DFT results

Formula & Space group & System & experiment & Theory & Remark & γ$_{surf}$ [J/m2] \\
\hline
YbVO4 & I41/amd & (110) surface, 4.9 Å film & - & DFT (r2SCAN) & doubtful: it includes the strain energy of another functional's geometry & 0.93 \\
LaYInGa & P4mm & (110) surface, 13.0 Å film & - & hybrid DFT (HSE06) & doubtful: it includes the strain energy of another functional's geometry & 0.94 \\
CaPdCuGa & R3m & (11-20) surface, 17.1 Å film & - & DFT (r2SCAN) & - & 1.14 \\
Pb4CdS3Se2 & I4mm & (100) surface, 8.4 Å film & - & TPSS & doubtful: it includes the strain energy of another functional's geometry & 0.25 \\
La$_2$Se$_3$ (lanthanum(III) selenide) & P2$_1$/m & (010) facet, 10.6 Å film & - & PET-MAD-S 1.6 (machine-learned potential) & - & 0.73 \\
(100) V$_3$Si$_2$ surface & P4/mbm & 9.5 Å film & - & DFT-LDA & doubtful: it includes the strain energy of another functional's geometry & 3.11 \\
Ti8Nb & I4/mmm & (001) surface, 8.0 Å film & - & vdW-DF2 & doubtful: it includes the strain energy of another functional's geometry & 1.48 \\
Ni2SmGe2(100) & I4/mmm & d_slab = 4.1 Å & - & DFT (PBEsol) & - & 1.38 \\
(010) Sn$_2$Pb$_3$S$_2$Te$_3$ surface & Cm & 8.7 Å film & - & DFT (r2SCAN) & doubtful: it includes the strain energy of another functional's geometry & 0.23 \\
(001) Cu$_2$Au$_3$ surface & Immm & 7.5 Å film & Cu0.4Au0.6 (alloy): mean surface energy = 0.91 J/m² (1123 K) & TM & doubtful: it includes the strain energy of another functional's geometry & 1.48 \\
(001) PdIrSi$_2$ surface & P2$_1$/m & 12.1 Å film & - & optB88-vdW & doubtful: it includes the strain energy of another functional's geometry & 2.10 \\
Ca2AgGaN & P21/m & (001) surface, 7.4 Å film & - & hybrid DFT (HSE06) & doubtful: it includes the strain energy of another functional's geometry & 0.54 \\
(11-20) ordered CaZnSi$_{0.5}$Ge$_{0.5}$ surface & P-6m2 & 8.4 Å film & - & PET-OMAD-S (machine-learned potential) & - & 1.17 \\
(010) Ba$_2$CN$_2$Br$_2$ surface & C2/m & 9.2 Å film & - & PET-OMat-S (machine-learned potential) & - & 0.28 \\
(010) CuSc$_3$ surface & Pnma & 8.7 Å film & - & r2SCAN+D3(BJ)-ATM & - & 1.70 \\
(10-11) PbCa$_2$Br$_6$ surface & P-31m & 9.0 Å film & - & SevenNet-l3i5+D3(BJ) (machine-learned potential) & - & 0.26 \\
Mg2CdZn2Se5 & R3m & (11-20) surface, 4.1 Å film & - & DFT (r2SCAN) & - & 0.36 \\
(010) Nb$_2$ZrC$_3$ surface & Immm & 9.0 Å film & - & HSE12s+SOC & doubtful: it includes the strain energy of another functional's geometry & 1.56 \\
PBr$_5$ (phosphorus pentabromide) & Pbcm & (001) facet, 8.4 Å film & - & MACE-MPA-0 (machine-learned potential) & - & 0.05 \\
Sr2Pd2Ag & P4/mbm & (100) surface, 18.5 Å film & - & DFT (r2SCAN) & - & 0.76 \\
(11-20) ordered In$_{0.5}$Al$_{0.5}$P$_{0.25}$As$_{0.75}$ surface & P3m1 & 4.1 Å film & - & DFT (PBEsol) & - & 0.52 \\
(100) InY$_2$La surface & I-4m2 & 7.1 Å film & - & r2SCAN+SOC & doubtful: it includes the strain energy of another functional's geometry & 0.92 \\
TaCrB4 & P6/mmm & (11-20) surface, 9.2 Å film & - & SevenNet-0 (machine-learned potential) & - & 1.93 \\
(110) AgY$_2$Se surface & Cmcm & 11.7 Å film & - & HSEsol & doubtful: it includes the strain energy of another functional's geometry & 1.23 \\
(11-20) ordered BaPd$_3$Ga$_{0.5}$Al$_{0.5}$ surface & R-3 & 13.3 Å film & - & PET-OMat-S (machine-learned potential) & - & 0.87 \\
(001) ZrSc$_2$N$_3$ surface & Immm & 19.1 Å film & - & r2SCAN+D3(BJ) & - & 3.17 \\
(010) orthorhombic KCNS surface & - & 13.1 Å film & - & MACE-MPA-0 (machine-learned potential) & - & 0.20 \\
Pd6ZnSi & I4/mmm & (100) surface, 10.1 Å film & - & DFT (r2SCAN) & - & 1.42 \\
(010) HfInAgS$_3$ surface & Cmcm & 22.5 Å film & - & DFT (PBEsol) & - & 0.30 \\
LiO$_2$ (lithium superoxide) & Pbca & (001) facet, 11.0 Å film & - & SCAN & doubtful: it includes the strain energy of another functional's geometry & 0.42 \\
CaLa2Ni2 & Cmmm & (100) surface, 6.2 Å film & - & DFT (PBEsol) & - & 0.91 \\
(001) bcc tantalum surface & - & 14.8 Å film & Ta (Im-3m): mean surface energy = 2.5 J/m² (at the melting point) & SCAN+rVV10 & doubtful: it includes the strain energy of another functional's geometry & 2.85 \\